DFT results

| Formula | System | Theory | Remark | Lower bound on log10 S at 400 °C (S being the uptake rate on bare Si divided by that on dried SiO2) | Lower bound on log10 S at 500 °C (S being the uptake rate on bare Si divided by that on dried SiO2) | Lower bound on log10 S at 600 °C (S being the uptake rate on bare Si divided by that on dried SiO2) | Upper bound on log10 of the uptake rate ratio of bare Si to dried SiO2 at 400 °C | Upper bound on log10 of the uptake rate ratio of bare Si to dried SiO2 at 500 °C | Upper bound on log10 of the uptake rate ratio of bare Si to dried SiO2 at 600 °C |
|---|---|---|---|---|---|---|---|---|---|
| bare Si(100), with buckled dimers (p(2×2)) versus dried amorphous SiO2, with strained, exposed Si and 1.4 free OH per nm² | initial uptake of PCl3 with no inhibitor, precursor partial pressure 10 Pa | transition-state theory on HSE06-D3(BJ)//r²SCAN+rVV10 (no better than guessing on published processes) | r2SCAN+rVV10 missed its lab check on sticking probabilities; first steps on ideal surfaces, not a film's selectivity; one patch of a glass that a learned potential made; the limits are for a further step that takes 1 s or no time; the slab has a lower form; this approach missed its lab check on selectivity; uptake on bare Si may be too high | 3.4 | 3.5 | 3.6 | 4.7 | 6.3 | 7.6 |